rhombohedral GaCdSbSe (R3m, No. 160), self-localized hole by r2SCAN+rVV10 (remark: no self-trapped carrier was found) => self-trapping energy 0.00 eV
La0.65Y0.35NbO4 (C2/c, No. 15), random solid solution by r2SCAN meta-GGA => mixing energy per atom (ΔE_mix) 9.2 meV per atom, alloy interaction parameter 0.243 eV per shared site, ρ 5.75 g/cm^3, relative volume deviation from Vegard's law 0.1 %
tetragonal NdRh2P2 (neodymium rhodium phosphide) (P4/nmm, No. 129), neutral Nd-site vacancy, Nd-rich conditions by r2SCAN meta-GGA => defect formation energy (no ionic relaxation) 4.91 eV, change in the non-4f part of the net moment 0.0 μB
orthorhombic Ti3VC2 (titanium vanadium carbide) (Imma, No. 74) by r2SCAN meta-GGA => E_f -0.69 eV/atom
monoclinic Ca3La2Si4 (calcium lanthanum silicide) (P2_1/c, No. 14), (1 1 -1) surface, half a layer of Ca termination above La by r2SCAN meta-GGA => surface energy 0.98 J m⁻²
hexagonal Zr-Ag-Sn compound Zr5AgSn3 (P6_3/mcm, No. 193), (0001) surface, Zr (out of Zr2Ag) termination above Zr3Sn3 by r2SCAN meta-GGA => vacuum work function 3.35 eV
Hf0.75Zr0.25Se3 (P2_1/m, No. 11), random solid solution by r2SCAN+rVV10 => ⟨dNN(Hf–Se)⟩ 2.76 Å, ⟨dNN(Zr–Se)⟩ 2.78 Å
orthorhombic BaYAuS3 (barium yttrium gold sulfide) (Cmcm, No. 63), S-site vacancy, 8f position, fractional coordinates 0, 0.37, 0.55, synthesis conditions most favouring the defect by r2SCAN with HSE06 band edges (remark: further charges may be stable; By its imaginary polar vibration the perfect crystal would distort at 0 K, and these numbers are for the undistorted form) => formation energy (EF = Eg/2) 1.60 eV
ThCr2Si2-type Ir2HoSi2, (1 0 3) surface, Ir termination above Si by r2SCAN meta-GGA => vacuum work function 4.39 eV
monoclinic La6C2N (C2/m, No. 12) by r2SCAN+rVV10 => spontaneous magnetization 0.034 T, spin polarization at EF 2 %
tetragonal TbAg2Si2 (terbium silver silicide) (I4/mmm, No. 139), (1 0 1) surface, Tb termination above Ag by r2SCAN meta-GGA => vacuum work function 2.65 eV
CaRu2Al10 (Cmcm), (111) surface, ending in 0.5 Ca (out of CaAl) over 2 Al, Al, Al, 2 Al, Al, Al, 2 Ru, Al, Al, 2 Al, Al, Al, 2 Al, CaAl and Al by r2SCAN meta-GGA => vacuum work function 3.81 eV
In2AlAs3 (I-4m2), As vacancy, site 2c at 0 0.5 0.25 by r2SCAN+rVV10 with HSE06 band edges (remark: further charges may be stable) => transition level (1-/1+) above Ev 0.57 eV, transition level (1-/1+) below Ec 0.55 eV
Nb3Te0.75Pt0.25 (Pm-3n), random alloy by r2SCAN meta-GGA => mixing energy per atom (ΔE_mix) 15.1 meV per atom, alloy interaction parameter 0.322 eV per shared site, ρ 9.73 g/cm^3, relative volume deviation from Vegard's law 0.1 %
tetragonal SnMg2SiAs4 (I-4, No. 82), Al substituting for Si by r2SCAN+rVV10 with HSE06 band edges => unpaired electron count at charge 0 1, unpaired electron count at charge -1 0.00
rock-salt sodium chloride, (2 1 0) surface, NaCl termination above NaCl by r2SCAN meta-GGA => depth of empty surface states below the conduction band minimum 0.12 eV, azimuthally averaged tensile surface stress 0.2 N/m